First-principles data

[DFT (r2SCAN)] Hf5In3N3 in R3m: mass density = 11.62 g/cc, formation energy with respect to competing phases = 33 meV/atom, atomization energy per atom = 6.00 eV per atom, DOS at EF = 0.36 per eV per atom
[DFT-PBEsol] CsGe4Ir4Th in P4/nmm, no. 129: K0 = 59 GPa
[DFT (r2SCAN)] CuK2S4V in Fddd, no. 70: formation energy from the elements = -1.19 eV per atom
[r2SCAN+rVV10] CdIn3O5F in I212121: modulus of rigidity (G) = 51 GPa, Young's modulus of elasticity = 138 GPa
[learned potential, on a structure that it relaxed and DFT didn't] Ge3Y(0 2 1) slab in Cmcm, no. 63, slab: large: machine-learning force field (MLFF) adsorption energy ΔE_ads of O at a geometry relaxed only with the MLFF = -1.24 eV
[DFT (r2SCAN)] PdPt5 in Cmmm: formation energy from the elements = -0.01 eV per atom
[r2SCAN+rVV10] Co2Ga4GeZn(1 1 1) slab in P2, no. 3, non-spin-polarized: surface energy per unit area = 1.24 J m⁻²
[DFT (r2SCAN)] BCZr4 in Imma, no. 74: calculated band gap = 0.00 eV
[DFT (r2SCAN)] Ge3O32RhSbSn11 in C2/m, no. 12: K0 = 212 GPa
[r2SCAN+rVV10] HfRaS3 in Pnma, no. 62: formation energy from the elements = -2.13 eV per atom
[DFT (r2SCAN)] MoO6Sr3 in R-3, no. 148: modulus of rigidity (G) = 38 GPa, Young's modulus of elasticity = 101 GPa
[DFT (r2SCAN)] AsNb(1 0 5) slab in I41md, no. 109: surface energy per unit area = 1.99 J m⁻²